{"compound": "ZnMn2Te3", "space_group": "P-3m1", "method": "DFT (PBE)", "magnetic moment per atom [μB/atom]": 0.00}
{"compound": "manganese bismuth (MnBi)", "space_group": "P63/mmc", "method": "DFT-LDA", "magnetic moment per atom [μB/atom]": 1.67, "measured": "saturation moment per atom 1.92 μB (NiAs type, low-temperature phase)"}
{"compound": "lacunar spinel Mo4GaSe8", "method": "DFT (PBEsol)", "magnetic moment per atom [μB/atom]": 0.06}
{"compound": "TiV2NbO8", "space_group": "Pm", "method": "r2SCAN meta-GGA", "magnetic moment per atom [μB/atom]": 0.24}
{"compound": "HfVO4", "space_group": "P21", "method": "DFT (PBEsol)", "magnetic moment per atom [μB/atom]": 0.17}
{"compound": "Mn4GaAlC2", "space_group": "P-6m2", "method": "DFT (PBEsol)", "magnetic moment per atom [μB/atom]": 0.79}
{"compound": "Li8MgMn3Ni4", "space_group": "P-43m", "method": "DFT (PBE)", "magnetic moment per atom [μB/atom]": 0.76}
{"compound": "NiO", "space_group": "R-3m", "system": "+1.5% biaxial strain in the (0001) plane", "method": "DFT (PBE)", "magnetic moment per atom [μB/atom]": 0.00}
{"compound": "CaMn2Pb2", "space_group": "I4/mmm", "system": "spins alternating (110) planes", "method": "WC", "magnetic moment per atom [μB/atom]": 0.00}
{"compound": "V2WMoS8", "space_group": "P-6m2", "system": "+1.5% biaxial strain in the (0001) plane", "method": "DFT-LDA", "magnetic moment per atom [μB/atom]": 0.00}
{"compound": "Sr2TiCrO6", "space_group": "P4/mmm", "system": "-2.25% biaxial strain in the (001) plane", "method": "RPBE", "magnetic moment per atom [μB/atom]": 0.20}
{"compound": "Sr2ZrRuO6", "space_group": "I4/m", "method": "WC", "magnetic moment per atom [μB/atom]": 0.20}
{"compound": "Zn2CrGe2", "space_group": "Imm2", "method": "WC", "magnetic moment per atom [μB/atom]": 0.39}
{"compound": "MnBO3", "space_group": "C2/c", "method": "r2SCAN meta-GGA", "magnetic moment per atom [μB/atom]": 0.80}
{"compound": "Mn2PtNi5", "space_group": "Pmmm", "method": "r2SCAN meta-GGA", "magnetic moment per atom [μB/atom]": 1.36}
{"compound": "VAsBr", "space_group": "P3m1", "method": "r2SCAN+rVV10", "magnetic moment per atom [μB/atom]": 0.34}